Calculated properties

PBE+D3(BJ) run on PbO (lead monoxide) (#31), two-dimensional crystal, 2 layers (remark: doubtful) finished: hole effective mass (harmonic mean over directions) = 2.566 m_e
r2SCAN+rVV10 run on Sn2GeZnO4 (#6), two-dimensional crystal, 1 layer finished: hole effective mass (harmonic mean over directions) = 4.704 m_e
vdW-DF-C09 run on YAl3PN3 (#8) finished: hole effective mass (harmonic mean over directions) = 0.401 m_e, YAl3N4–YAl3P4 mixing energy (Cm endmembers as reference) = -50.55 meV/atom
PBE run on In2AlGaO6 (#6) (remark: doubtful) finished: hole effective mass (harmonic mean over directions) = 1.970 m_e
RPBE run on BaSrTiSnO6 (#216) (remark: doubtful) finished: hole effective mass (harmonic mean over directions) = 1.129 m_e
PBEsol run on B2GaAl2P5 (#160) finished: hole effective mass (harmonic mean over directions) = 0.315 m_e
PBEsol run on Mg3SiGe2N6 (#157) (remark: doubtful) finished: hole effective mass (harmonic mean over directions) = 0.669 m_e
PBE run on Cu3TaS2Te2 (#35) finished: hole effective mass (harmonic mean over directions) = 0.470 m_e
PBE run on YInGa2O6 (#146) finished: hole effective mass (harmonic mean over directions) = 1.815 m_e
PBE+U run on Pb3Hf2TiO9 (P3m1) (remark: doubtful) finished: hole effective mass (harmonic mean over directions) = 0.669 m_e
RPBE+D3 run on Cd4TeS3 (#215) finished: hole effective mass (harmonic mean over directions) = 0.260 m_e, CdTe–CdS mixing energy (F-43m endmembers as reference) = 28.30 meV/atom
r2SCAN run on Cs3Sr2PbCl9 (#164) (remark: doubtful) finished: hole effective mass (harmonic mean over directions) = 2.222 m_e